Simulation summary

| crystal | symmetry | system | theory | remark | solute-induced change in volume ΔV per atom of scandium, referenced to the pure matrix [Å³] |
|---|---|---|---|---|---|
| Ru | P63/mmc | ordered alloy with Sc on 1 of 16 Ru sites, neutral Ru15Sc cell of symmetry P-6m2 | r²SCAN | good to about 1 Å³ | 4.9 |